DFT results

We ran r²SCAN and r²SCAN+rVV10 on BaAg2HfSe4 (space group #23) and found that its electronic contribution to the dielectric constant is 6.83, its phonon contribution to the static permittivity is 6.21, its optical refractive index is 2.61, its optical birefringence is 0.114, its below-gap reflectance is 0.199 and its electronic polarisability is 34.9 Å³ per formula unit.

We ran HSE06 on MgGaAlO4 (space group #91) and found that its electronic contribution to the dielectric constant is 3.17, its optical refractive index is 1.78, its optical birefringence is 0.000, its below-gap reflectance is 0.079 and its electronic polarisability is 6.81 Å³ per formula unit.

When BaCaMgAsP (space group Cmc21) is calculated with HSE06, the electronic contribution to the dielectric constant is 7.59, the optical refractive index is 2.75, the optical birefringence is 0.020, the below-gap reflectance is 0.218 and the electronic polarisability is 22.3 Å³ per formula unit.

We ran r²SCAN and r²SCAN+rVV10 on In2HfF6 (space group P-3m1) (remark: has imaginary modes) and found that its electronic contribution to the dielectric constant is 3.84, its phonon contribution to the static permittivity is 6.15, its optical refractive index is 1.96, its optical birefringence is 0.468, its below-gap reflectance is 0.105 and its electronic polarisability is 21.0 Å³ per formula unit.

When K2GeSe3 (space group #2) is calculated with r²SCAN and r²SCAN+rVV10, the electronic contribution to the dielectric constant is 4.17, the phonon contribution to the static permittivity is 3.28, the optical refractive index is 2.04, the optical birefringence is 0.144, the below-gap reflectance is 0.117 and the electronic polarisability is 22.6 Å³ per formula unit.

When Cs3As2Cl9 (space group #164) is calculated with HSE06, the electronic contribution to the dielectric constant is 3.58, the optical refractive index is 1.89, the optical birefringence is 0.015, the below-gap reflectance is 0.095 and the electronic polarisability is 45.6 Å³ per formula unit.

We ran HSE06 on Ca2FeAl2Si3O12(OH) (space group P21/m) and found that its electronic contribution to the dielectric constant is 3.06, its optical refractive index is 1.75, its optical birefringence is 0.032, its below-gap reflectance is 0.074 and its electronic polarisability is 22.4 Å³ per formula unit. As measured, Ca2FeAl2Si3O12(OH) (P21/m) has a refractive index of 1.74 (epidote, at 589 nm, least principal value) and a size of the birefringence of 0.045 (epidote).

We ran r2SCAN on ZnNi(CN)4 (space group #132) and found that its electronic contribution to the dielectric constant is 2.68, its phonon contribution to the static permittivity is 0.77, its optical refractive index is 1.64, its optical birefringence is 0.135, its below-gap reflectance is 0.058 and its electronic polarisability is 15.2 Å³ per formula unit.